DFT results

compound & space group & case & method & remark & result \\
\hline
monoclinic HfO2 & P21/c, No. 14 & N_O-N_O complex, q = +1, S = 1/2, 3-fold and 3-fold coordinated O sites with mean Hf–O distances of 2.08 and 2.08 Å, approximate C1 symmetry & PBEsol on HSE06 geometries & - & net spin on all the Hf atoms 0.10 electrons; net spin on all the N atoms 0.79 electrons; net spin on all the O atoms 0.11 electrons \\
MeOH adsorbed on bare CoSi2(111), ending in a Si-Co-Si trilayer & - & non-dissociative adsorption, θ = 0.91 nm⁻² & rev-vdW-DF2 & - & shortest bond from adsorbate O to surface Si 1.97 Å \\
CHNC adsorbed on Ni-terminated δ-Ni2Si(100) (axes b < a < c) & - & - & r²SCAN+rVV10//rev-vdW-DF2 & the same calculation in rev-vdW-DF2 missed its lab check & formation energy (against CH4(g), NH3(g) and H2(g)) 4.49 eV \\
the gas-phase dissociative ionization e⁻ + SnF2(OH)2 → SnF2(OH)⁺ + OH + 2 e⁻ & - & - & PBE0-D3(BJ)//ωB97X-D3(BJ) & not checked against measurements & thermochemical threshold energy at 0 K 12.93 eV \\
Σ3 [1-10] (552)_1/(112)_2 asymmetric tilt boundary in a bcc Nb bicrystal & - & - & r²SCAN & - & radius of the largest interstitial hole, to the nearest nucleus 2.12 Å \\
amorphous 3:2:1 indium-gallium-zinc oxide & - & O atom (bonded to 1 In, 2 Ga and 1 Zn; 3.17 Å from the defect) at an O vacancy holding one H (charge +1; as H on metal; the missing O was bonded to 2 In and 2 Ga; nearest metals In at 2.0 Å, Ga at 2.3 Å, In at 2.3 Å, Ga at 2.4 Å and In at 2.9 Å) & LAK on r²SCAN geometries & such values missed their lab check; a learned potential made the glass & quadrupole coupling C_Q of ¹⁷O 3.29 MHz \\
β-Si3N4 & P63/m, No. 176 & Ti_Si-V_N complex, charge -2, spin 1/2, on the N site with 3 Si at a mean 1.74 Å, about Cs symmetry, nucleus: Ti with 3 N at 2.00 to 2.02 Å, part of the defect and with the most spin & PBEsol on HSE06 geometries & transition-metal guests' couplings missed their lab check; the orbital term is left out, and may be large & axial ⁴⁷Ti hyperfine coupling b (A∥ = a + 2b) -9.94 MHz \\
wurtzite AlN & P63mc, No. 186 & Fe_i defect, RTA at 300 K, 1×10^20 uncharged defects per cm³, each with 2 unpaired electrons & HSE06 (partly with r²SCAN force constants) + T-matrix and Boltzmann transport & the same calculation in r2SCAN missed its lab check; leaves out scattering by the defect's spin or reorientation & phonon frequency (below which 50% of the heat is carried) 3.2 THz; phonon mean free path (below which 50% of the heat is carried) 400 nm \\
conversion of one MoI4(g) with 2 HCHO(g) to Mo(s), releasing 2 CO(g) and 4 HI(g) & - & - & optB88-vdW//rev-vdW-DF2 & this method missed its lab check, putting depositions too far uphill & electronic reaction energy 2.01 eV; reaction free energy with each gas at 1 bar (200 °C) -0.26 eV; reaction free energy with each gas at 1 bar (300 °C) -0.64 eV; reaction free energy with each gas at 1 bar (400 °C) -1.02 eV \\
rutile polymorph of TiO2 & - & pseudomorphic (111) layer on IrO2, SG Cm, ideal rutile axes a ≤ b, monodomain, 0 K, const. strain & LDA & the same calculation in r2SCAN+rVV10 missed its lab check; a very soft mode makes the permittivity uncertain normal to the film; functionals disagree on whether it's polar; its symmetry isn't settled; undoped rutile TiO2 comes out much too soft & lower bound on the mean static permittivity 280; lower bound on the static permittivity normal to the film 240; lower bound on the static permittivity along a 150; lower bound on the static permittivity along b 150; lower bound on the static permittivity along c 550 \\
gaseous SnH3Br & - & name: bromotrihydridotin & binary-encounter-Bethe (BEB) theory on Hartree-Fock orbitals with an ωB97M-V threshold & not checked against measurements & total electron-impact ionization cross section at 100 eV 8.57 Å²; total electron-impact ionization cross section at 200 eV 6.25 Å²; total electron-impact ionization cross section at 500 eV 3.43 Å²; total electron-impact ionization cross section at 1000 eV 2.02 Å² \\
amorphous In-Ga-Zn oxide (In:Ga:Zn = 2:2:1) & - & Zn atom (bonded to 5 O; to 6 O without the defect; 2.67 Å from the defect) at interstitial H (charge -1; as a hydroxyl; nearest metals Zn at 2.3 Å, Zn at 2.4 Å, Ga at 2.7 Å, Zn at 2.7 Å and Ga at 2.7 Å) & r²SCAN & such values missed their lab check; a learned potential made the glass; the structure isn't a minimum in HSE06; metals trap two of the electrons, and in HSE06 such forms are almost never as stable as charge +1 & quadrupole coupling C_Q of ⁶⁷Zn -28.2 MHz; field-gradient asymmetry η 0.79 \\
gas-phase dissociative electron attachment e⁻ + AsH2(OiPr) → AsH(OiPr)⁻ + H & - & - & B2GP-PLYP-D3(BJ)//ωB97X-D3(BJ) & not checked against measurements & thermochemical threshold energy at 0 K 1.88 eV \\
AlB2-type TaB2 & P6/mmm, No. 191 & cell and coordinates from the r²SCAN meta-GGA & r²SCAN & - & ballistic conductance per area (across the (0001) plane) 1.32 ×10¹⁵ S/m²; ballistic conductance per area (across the (10-10) plane) 1.29 ×10¹⁵ S/m²; ballistic conductance per area (across the (11-20) plane) 1.30 ×10¹⁵ S/m²; ballistic conductance per area (across the (10-11) plane) 1.30 ×10¹⁵ S/m² \\
gas-phase oxidative-addition TS for RhH(CO)3 + H2 → RhH3(CO)3 & - & step 1 of 2 on the singlet surface & ωB97X-D3(BJ) & - & magnitude of the imaginary frequency 129 cm-1; total Hirshfeld charge on the first reactant's atoms 0.00 e \\
amorphous InGaZnO4 with a low mass density of 5.53 g cm⁻³ & - & 24 In atoms, non-defective cell, melt-quench realization 6 & HSE06 on r²SCAN geometries & such values missed their lab check, which had only other elements; a learned potential made the glass & mean size of the quadrupole coupling C_Q of ¹¹⁵In (over all) 208 MHz; mean size of the quadrupole coupling C_Q of ¹¹⁵In (over the 3 bonded to 4 O) 178 MHz; mean size of the quadrupole coupling C_Q of ¹¹⁵In (over the 11 bonded to 5 O) 221 MHz; mean size of the quadrupole coupling C_Q of ¹¹⁵In (over the 10 bonded to 6 O) 203 MHz \\